We ran r2SCAN on the (100) surface of CaPdPtGe2 (P4/nmm) (4.3 Å film) and found that its surface energy σ is 1.0 J/m2.